Computed values

## Rb4Au2O (C2/m), neutral Rb vacancy (16-fold site), 35-atom cell, from the pure elements
HSE06 results
remark: doubtful: it includes the strain energy of another functional's geometry
E_f: 1.76 eV

## TaWV2S8 (P-6m2), neutral H interstitial, 36-atom cell, from the pure elements
r²SCAN+D3(BJ) results
remark: doubtful
E_f: 0.12 eV

## AgIn6Au5Sn3 (P1), neutral Au-on-In antisite (site 5 of 6), 30-atom cell, from the pure elements
optB88-vdW results
remark: doubtful: it includes the strain energy of another functional's geometry
E_f: 0.51 eV

## W2TiMoSe8 (Pmm2, #25), neutral interstitial Se, 24-atom cell, from the pure elements
MS-PBEl results
remark: doubtful: it includes the strain energy of another functional's geometry
E_f: 2.96 eV

## Al3NP2 (P3m1, #156), neutral P antisite on the Al site (site 2 of 6), 36-atom cell, from the pure elements
r²SCAN results
E_f: 2.53 eV

## La6As2P3Se (P-1, #2), neutral P monovacancy (site 1 of 2), 36-atom cell, from the pure elements
PET-OMat-S (machine-learned potential) results
E_f: 3.57 eV

## Hf3Zr3NiBi2 (P31m), neutral Hf vacancy, 27-atom cell, from the pure elements
r²SCAN results
E_f: 2.83 eV

## RaGa2SiSe6 (P1, #1), neutral interstitial Se, 30-atom cell, from the pure elements
r²SCAN+rVV10 results
remark: doubtful: it includes the strain energy of another functional's geometry
E_f: 1.51 eV

## La3Ir3Ga2 (P2_1/m, #11), neutral Ga antisite on the Ir site (8-fold site), 32-atom cell, from the pure elements
r²SCAN+SOC results
remark: doubtful: it includes the strain energy of another functional's geometry
E_f: 0.45 eV

## LaScGa6 (P4/mmm, #123), neutral Sc monovacancy, 32-atom cell, from the pure elements
PBEsol results
E_f: 2.63 eV

## Ca2Al3Si4 (P2_1, #4), neutral interstitial Si, 36-atom cell, from the pure elements
r²SCAN-L results
remark: doubtful: it includes the strain energy of another functional's geometry
E_f: 2.32 eV

## La4Cu3S4O4 (Fmm2, #42), neutral O monovacancy (site 1 of 2), 30-atom cell, from the pure elements
r²SCAN+D3(BJ) results
E_f: 3.51 eV